Simulation summary

| Formula | System | Theory | Remark | Total electron impact ionisation cross-section at 200 eV [Å²] | Total electron impact ionisation cross-section at 500 eV [Å²] | Total electron impact ionisation cross-section at 1000 eV [Å²] |
|---|---|---|---|---|---|---|
| gaseous RuO4 | name: ruthenium tetroxide | binary-encounter-Bethe (BEB) theory on G0W0 levels//ωB97X-D3(BJ) | not checked against measurements | 8.83 | 5.65 | 3.55 |
| gaseous BH3 | name: borane | binary-encounter-Bethe (BEB) theory on G0W0 levels//ωB97X-D3(BJ) | not checked against measurements | 2.32 | 1.32 | 0.789 |